DFT results

| formula | system | method | remark | thermochemical threshold at 0 K [eV] |
|---|---|---|---|---|
| electron-attachment-induced fragmentation of vapor-phase NbH5 into NbH4⁻ and neutral H | - | PBE0-D3(BJ)//ωB97X-D3(BJ) | not checked against measurements | 0.53 |
| gas-phase dissociative electron attachment e⁻ + MoCp(NH2)2 → Mo(NH2)2 + Cp⁻ | - | B2GP-PLYP-D3(BJ)//ωB97X-D3(BJ) | not checked against measurements; a ground state's spin is unsure | 1.73 |
| the gas-phase dissociative ionization e⁻ + C6F12O → CF3CF2C(O)C(CF3)2 + F⁺ + 2 e⁻ | parent molecule: perfluoro(2-methyl-3-pentanone) | ωB97M-V//ωB97X-D3(BJ) | - | 21.87 |
| gas-phase ion-pair formation e⁻ + SiCl3(dmp) → SiCl2(dmp)⁺ + Cl⁻ + e⁻ | dmp: 3-dimethylaminopropyl | B2GP-PLYP-D3(BJ)//ωB97X-D3(BJ) | not checked against measurements | 5.43 |
| gas-phase dissociative electron attachment e⁻ + GeMe2(NH2) → GeMe(NH2)⁻ + CH3 | - | ωB97M-V//ωB97X-D3(BJ) | not checked against measurements | 1.53 |
| gas-phase dissociative electron attachment e⁻ + Ga(allyl)Me2 → Ga(allyl)Me⁻ + CH3 | - | r2SCAN-D4//ωB97X-D3(BJ) | not checked against measurements | 1.67 |
| the gas-phase dissociative ionization e⁻ + MoCl4(NEtMe) → MoCl4 + NEtMe⁺ (rearranged) + 2 e⁻ | - | PBE0-D3(BJ)//ωB97X-D3(BJ) | not checked against measurements | 7.03 |
| the gas-phase dissociative electron attachment e⁻ + TeH(OMe) → Te(OMe) + H⁻ | - | CCSD(T)//ωB97X-D3(BJ) | not checked against measurements | 1.90 |
| the gas-phase dissociative ionization e⁻ + WO(OMe)2 → W(OMe)2⁺ + O + 2 e⁻ | - | PBE0-D3(BJ)//ωB97X-D3(BJ) | not checked against measurements | 13.67 |
| gas-phase dissociative electron attachment e⁻ + YCl3(SMe2) → YCl2(SMe2)⁻ (as loosely held pieces) + Cl | - | B2GP-PLYP-D3(BJ)//ωB97X-D3(BJ) | not checked against measurements; a ground state's spin is unsure | 4.89 |
| H⁻ production by DEA to gas-phase CH3CHFCH3 with CH3CFCH3 as the neutral fragment | parent molecule: 2-fluoropropane | B2GP-PLYP-D3(BJ)//ωB97X-D3(BJ) | not checked against measurements | 3.53 |
| dissociative electron ionisation of an isolated MoOClI molecule into MoClI⁺, atomic oxygen and 2 outgoing electrons | - | ωB97M-V//ωB97X-D3(BJ) | not checked against measurements | 14.97 |